First-principles data

C30H10Eu4O26 (P-1) | r2SCAN+rVV10 | volume 11 Å³ per atom